First-principles data

the reaction Mo((CH3)3CN)2(N(CH3)2)2* → Mo((CH3)3CN)2(CH3NCH2)(N(CH3)2)* + H* on Mo(110) precovered with 24.0 B per nm², 1.75 nm² cell
functional: RPBE//rev-vdW-DF2
remark: the barrier may be too high, as the path starts above the reactants' lowest state; the search may have missed a lower arrangement of the layer
activation energy from the adsorbed reactant: 1.65 eV
E$_a$,rev (from separately adsorbed products): 0.97 eV
E$_{TS}$ relative to the gas-phase reactant: 0.60 eV

Si$_3$H$_8$(a) → SiH$_3$SiH$_2$SiH$_2$(a) + H(a) on the Si-terminated (112) face of the tetragonal polymorph of WSi$_2$
functional: RPBE//rev-vdW-DF2
remark: the reactant is unbound in this method, so this means little
activation energy from the adsorbed reactant: 0.42 eV

loss of one N atom from adsorbed CCHN to the Al/Ni-terminated NiAl(110) surface, leaving CHC* and N*
functional: optB88-vdW//rev-vdW-DF2
remark: the same calculation in rev-vdW-DF2 missed its lab check
activation energy from the adsorbed reactant: 1.30 eV

reaction Ni(iPr-amd)* → Ni(CH3CH(CH3)NC(CH2)NCH(CH3)CH3)* + H* on Si-terminated NiSi2(111), iPr-amd: N,N'-diisopropylacetamidinate
functional: r2SCAN+rVV10//rev-vdW-DF2
remark: the same calculation in rev-vdW-DF2 missed its lab check; the barrier may be too low, as DFT didn't follow the whole path
activation energy from the adsorbed reactant: 1.55 eV

loss of one O atom from adsorbed CO$_2$ to the Co/Si-terminated CoSi$_2$(110) surface, leaving CO* and O*
functional: optB88-vdW//rev-vdW-DF2
remark: the same calculation in rev-vdW-DF2 missed its lab check
activation energy from the adsorbed reactant: 0.31 eV
E$_{TS}$ relative to the gas-phase reactant: -0.33 eV

*CH$_3$CH$_2$CH$_2$CH → *CH$_3$CH$_2$CH$_2$C + *H over Ru(10$\bar{1}$1)
functional: RPBE//rev-vdW-DF2
activation energy from the adsorbed reactant: 0.36 eV

Co(CH$_2$CHCH$_2$)(CO)(a) → Co(CH$_2$CHCH$_2$)(a) + CO(a) on the cobalt (0001) surface
functional: rev-vdW-DF2
remark: this method missed its lab check
activation energy from the adsorbed reactant: 0.13 eV

the reaction cyclo[CH(O)CHCH2CH2CHCH]* → chd* + O* on Ir(111), chd: 1,3-cyclohexadiene
functional: r2SCAN+rVV10//rev-vdW-DF2
remark: the same calculation in rev-vdW-DF2 missed its lab check
activation energy from the adsorbed reactant: 1.12 eV

the reaction cyclo[C(CH2CH3)(SiCl2)CHCHCHCH]* → (EtCp)* + SiCl2* on Ru/Si-terminated CsCl-type RuSi(110)
functional: r2SCAN+rVV10//rev-vdW-DF2
remark: the same calculation in rev-vdW-DF2 missed its lab check
activation energy from the adsorbed reactant: 1.23 eV

the reaction SiH3SiHSiH3* → SiH3SiH* + SiH3* on Ni/Si-terminated NiSi(111)
functional: r2SCAN+rVV10//rev-vdW-DF2
remark: the same calculation in rev-vdW-DF2 missed its lab check; an earlier saddle may be higher
activation energy from the adsorbed reactant: 0.50 eV

reaction TiCpCl3* → Ti(cyclo[CCHCHCHCH])Cl3* + H* on Si-terminated C54-TiSi2(111)
functional: rev-vdW-DF2
remark: this method missed its lab check
activation energy from the adsorbed reactant: 0.96 eV
E$_{TS}$ relative to the gas-phase reactant: 0.36 eV

*CH$_3$NHCH → *CH$_3$NHC + *H over Rh(111)
functional: r2SCAN+rVV10//rev-vdW-DF2
remark: the same calculation in rev-vdW-DF2 missed its lab check; the slab's lower magnetic state isn't used
activation energy from the adsorbed reactant: 0.46 eV

the reaction CH2OH* → HCHO* + H* on Al/Ir-terminated IrAl(110)
functional: rev-vdW-DF2
remark: this method missed its lab check
activation energy from the adsorbed reactant: 0.45 eV

PF$_3$(ads) → PF$_2$(ads) + F(ads) on Si-terminated Mo$_3$Si(110)
functional: optB88-vdW//rev-vdW-DF2
remark: the same calculation in rev-vdW-DF2 missed its lab check
activation energy from the adsorbed reactant: 0.86 eV
E$_{TS}$ relative to the gas-phase reactant: -0.57 eV

reaction AlH(N(CH3)3)* → Al(N(CH3)3)* + H* on Al-terminated Al3Ta(110)
functional: RPBE//rev-vdW-DF2
remark: the saddle has no imaginary mode on a rigid slab
activation energy from the adsorbed reactant: 0.43 eV

reaction AlH2(N(CH3)2)* → AlH(N(CH3)2)* + H* on Al-terminated θ-CuAl2(001)
functional: optB88-vdW//rev-vdW-DF2
remark: the same calculation in rev-vdW-DF2 missed its lab check
activation energy from the adsorbed reactant: 0.82 eV
E$_{TS}$ relative to the gas-phase reactant: -1.49 eV

cyclo[C(CH)CCHCHCH]* → CHCCHCHCHC* on Pt(111)
functional: rev-vdW-DF2
remark: this method missed its lab check
activation energy from the adsorbed reactant: 0.99 eV

the reaction C2H2* → CHC* + H* on Si-terminated Mo5Si3(110)
functional: optB88-vdW//rev-vdW-DF2
remark: the same calculation in rev-vdW-DF2 missed its lab check
activation energy from the adsorbed reactant: 1.71 eV
E$_{TS}$ relative to the gas-phase reactant: -0.94 eV

the reaction CH2CHCCH* → CH2CHCC* + H* on Al/Co-terminated CoAl(110)
functional: r2SCAN+rVV10//rev-vdW-DF2
remark: the same calculation in rev-vdW-DF2 missed its lab check; the slab's lower magnetic state isn't used
activation energy from the adsorbed reactant: 1.06 eV
E$_{TS}$ relative to the gas-phase reactant: -2.63 eV

SiH$_3$SiH* → SiH$_3$* + SiH* on Si-terminated PtSi(011) (b < a < c)
functional: r2SCAN+rVV10//rev-vdW-DF2
remark: the same calculation in rev-vdW-DF2 missed its lab check
activation energy from the adsorbed reactant: 0.38 eV

loss of one H atom from adsorbed AlH$_3$Cl to the Al/Sc-terminated Al$_3$Sc(111) surface, leaving AlH$_2$Cl* and H*
functional: optB88-vdW//rev-vdW-DF2
remark: the same calculation in rev-vdW-DF2 missed its lab check; the saddle has no imaginary mode on a rigid slab; the saddle is mainly another motion than the bond's breaking
activation energy from the adsorbed reactant: 0.05 eV

hydrogen transfer from adsorbed SiH$_3$I to the Si-terminated TiSi(210) surface (b < c < a setting) to form adsorbed SiH$_2$I
functional: r2SCAN+rVV10//rev-vdW-DF2
remark: the same calculation in rev-vdW-DF2 missed its lab check; it probably has a faster way to split
activation energy from the adsorbed reactant: 0.22 eV
E$_{TS}$ relative to the gas-phase reactant: -1.60 eV

reaction cyclo[CH(Si)CHCHCHCH]* → (Cp)* + Si* on Co/Si-terminated CoSi(100)
functional: optB88-vdW//rev-vdW-DF2
remark: the same calculation in rev-vdW-DF2 missed its lab check
activation energy from the adsorbed reactant: 0.29 eV

IrH(PF$_3$)$_3$* → IrH(PF$_3$)$_2$* + PF$_3$* on Si-terminated IrSi(011) (b < a < c)
functional: optB88-vdW//rev-vdW-DF2
remark: the same calculation in rev-vdW-DF2 missed its lab check
activation energy from the adsorbed reactant: 0.91 eV

SiClI$_3$(a) → SiClI$_2$(a) + I(a) on the Si-terminated (112) face of the tetragonal polymorph of MoSi$_2$
functional: RPBE//rev-vdW-DF2
remark: an adsorbate has partly split; the saddle is mainly another motion than the bond's breaking; further bonds break past the saddle
activation energy from the adsorbed reactant: 0.18 eV

the reaction N2O* → N2* + O* on Cu(111)
functional: optB88-vdW//rev-vdW-DF2
remark: the same calculation in rev-vdW-DF2 missed its lab check; the saddle is mainly another motion than the bond's breaking
activation energy from the adsorbed reactant: 0.26 eV
E$_{TS}$ relative to the gas-phase reactant: 0.06 eV

the reaction MoO(NH3)(OH)* → MoO(H2O)(NH2)* on Mo/N-terminated β-Mo2N(001)
functional: r2SCAN+rVV10//rev-vdW-DF2
remark: the same calculation in rev-vdW-DF2 missed its lab check; only an estimate, as no saddle converged
activation energy from the adsorbed reactant: 1.48 eV

CH$_2$CH* → CH$_2$C* + H* step on the Si-terminated RhSi(011) slab (MnP prototype, axes b < a < c)
functional: r2SCAN+rVV10//rev-vdW-DF2
remark: the same calculation in rev-vdW-DF2 missed its lab check
activation energy from the adsorbed reactant: 1.34 eV

AlH(CH$_3$)* → AlH* + CH$_3$* on Al-terminated Al$_3$Ti(110)
functional: r2SCAN+rVV10//rev-vdW-DF2
remark: the same calculation in rev-vdW-DF2 missed its lab check; the saddle is mainly another motion than the bond's breaking; the top lies below the separated reactants or products
activation energy from the adsorbed reactant: 0.59 eV

reaction C2H6* → C2H5* + H* on Si-terminated ZrSi2(021) (axes c < a < b)
functional: r2SCAN+rVV10//rev-vdW-DF2
remark: the same calculation in rev-vdW-DF2 missed its lab check; the barrier may be too low, as DFT didn't follow the whole path
activation energy from the adsorbed reactant: 1.25 eV
E$_{TS}$ relative to the gas-phase reactant: 1.04 eV

SiCl$_2$I(ads) → SiClI(ads) + Cl(ads) on Si-terminated TaSi$_2$(10$\bar{1}$2)
functional: r2SCAN+rVV10//rev-vdW-DF2
remark: the same calculation in rev-vdW-DF2 missed its lab check
activation energy from the adsorbed reactant: 0.25 eV